DFT results

According to r2SCAN+U, tetragonal La$_{16}$Ni$_8$O$_{33}$ (P$\bar{4}$, No. 81) has a formation energy of -3.0 eV per atom.